compound; space group; theory; remark; hole eff. mass (directional harmonic avg.) [m₀]
C6H13ClN2; Cmc21; r²SCAN+D4; doubtful; 7.145